Computed values

Crystal, System, Theory, Remark, Isotropic ¹¹⁵In hyperfine coupling [MHz], Principal ¹¹⁵In hyperfine value (smallest in size) [MHz], Principal ¹¹⁵In hyperfine value (middle in size) [MHz], Principal ¹¹⁵In hyperfine value (largest in size) [MHz]
"a-InGaZnO4 (low density, 5.24 g/cc)", "In atom (neighbours O at 2.05, 2.08, 2.14, 2.15 and 2.18 Å; nearest metal Zn at 3.03 Å; 5.15 Å from the defect) at an O vacancy holding one H (charge 0; as H on metal; the missing O was bonded to 1 Ga and 2 Zn; nearest metals Ga at 1.7 Å, Zn at 1.8 Å, Zn at 1.8 Å, In at 3.1 Å and Zn at 3.5 Å)", HSE06 on r2SCAN geometries, not checked against measurements; a learned potential made the glass; it may ionize in a larger cell; this method's Ga and In couplings were 30 to 70% too small in two measured radicals; the isotropic part lacks core polarization; this form is never the stable one in HSE06, 92.0, 88.0, 89.0, 98.0
amorphous InZnO_x (In/Zn = 1/3), "In atom (neighbours O at 2.17, 2.23, 2.23, 2.25, 2.28 and 2.31 Å; nearest metal Zn at 2.89 Å; 4.71 Å from the defect) at an O vacancy (charge +1; the missing O was bonded to 1 In and 3 Zn; nearest metals In at 1.9 Å, Zn at 2.2 Å, Zn at 2.5 Å, Zn at 2.5 Å and In at 3.3 Å)", LAK on r2SCAN geometries, not checked against measurements; a learned potential made the glass; it may ionize in a larger cell; the isotropic part lacks core polarization; this form is never the stable one in HSE06, 225, 224, 224, 227
amorphous phase of In-Ga-Zn-O with 2:1:2 cation stoichiometry, "In atom (neighbours O at 2.05, 2.07, 2.11 and 2.12 Å; nearest metal Zn at 2.95 Å; 2.16 Å from the defect) at an O vacancy (charge +1; the missing O was bonded to 3 In; nearest metals In at 2.1 Å, In at 2.2 Å, In at 2.6 Å, In at 3.3 Å and Zn at 3.5 Å)", HSE06 on r2SCAN geometries, not checked against measurements; a learned potential made the glass; this method's Ga and In couplings were 30 to 70% too small in two measured radicals; the isotropic part lacks core polarization; this form is never the stable one in HSE06, 435, 417, 418, 470
amorphous InZnO_x (In/Zn = 1/1), "In atom (neighbours O at 2.06, 2.09, 2.11, 2.11 and 2.29 Å; nearest metal Zn at 3.10 Å; 2.42 Å from the defect) at an O vacancy (charge +1; the missing O was bonded to 3 In; nearest metals In at 2.2 Å, In at 2.2 Å, In at 2.4 Å, Zn at 3.2 Å and Zn at 3.4 Å)", HSE06 on r2SCAN geometries, not checked against measurements; a learned potential made the glass; it may ionize in a larger cell; this method's Ga and In couplings were 30 to 70% too small in two measured radicals; the isotropic part lacks core polarization; this form is never the stable one in HSE06, 154, 148, 148, 167
amorphous phase of In-Ga-Zn-O with 2:1:3 cation stoichiometry, "In atom (neighbours O at 2.06, 2.16, 2.16, 2.20 and 2.21 Å; nearest metal Zn at 2.99 Å; 4.58 Å from the defect) at an O vacancy (charge +1; the missing O was bonded to 2 In and 2 Zn; nearest metals Zn at 2.0 Å, In at 2.0 Å, In at 2.4 Å, Zn at 2.8 Å and In at 3.4 Å)", HSE06 on r2SCAN geometries, not checked against measurements; a learned potential made the glass; it may ionize in a larger cell; this method's Ga and In couplings were 30 to 70% too small in two measured radicals; the isotropic part lacks core polarization; this form is never the stable one in HSE06, 71.5, 70.4, 70.6, 73.4
amorphous phase of In-Ga-Zn-O with 4:1:1 cation stoichiometry, "In atom (neighbours O at 2.11, 2.12, 2.14, 2.26, 2.32 and 2.38 Å; H at 2.20 Å; nearest metal In at 3.24 Å; 2.2 Å from the defect) at interstitial H (charge 0; as H on metal; nearest metals In at 2.2 Å, In at 2.6 Å, Ga at 2.6 Å, In at 2.7 Å and In at 3.0 Å)", HSE06 on r2SCAN geometries, a learned potential made the glass; the structure isn't a minimum in HSE06; this method's Ga and In couplings were 30 to 70% too small in two measured radicals; the isotropic part lacks core polarization; this form is never the stable one in HSE06, -367, -347, -375, -380
amorphous phase of In-Ga-Zn-O with 1:3:6 cation stoichiometry, "In atom (neighbours O at 2.06, 2.14, 2.16, 2.18 and 2.25 Å; nearest metal Zn at 3.04 Å; 5.19 Å from the defect) at an O vacancy holding one H (charge 0; as H on metal; the missing O was bonded to 1 Ga and 3 Zn; nearest metals Zn at 1.6 Å, Zn at 1.7 Å, Zn at 1.8 Å, Zn at 3.5 Å and Zn at 3.5 Å)", LAK on r2SCAN geometries, not checked against measurements; a learned potential made the glass; the isotropic part lacks core polarization; this form is never the stable one in HSE06, 37.6, 35.4, 36.0, 41.4
amorphous In-Ga oxide (In:Ga = 2:1), "In atom (neighbours O at 2.04, 2.07, 2.16, 2.19 and 2.28 Å; nearest metal In at 3.07 Å; 2.52 Å from the defect) at an O vacancy (charge +1; the missing O was bonded to 2 In and 2 Ga; nearest metals Ga at 1.8 Å, In at 2.5 Å, Ga at 2.6 Å, In at 2.8 Å and Ga at 3.4 Å)", HSE06 on r2SCAN geometries, not checked against measurements; a learned potential made the glass; it may ionize in a larger cell; this method's Ga and In couplings were 30 to 70% too small in two measured radicals; the isotropic part lacks core polarization; this form is never the stable one in HSE06, 231, 216, 219, 259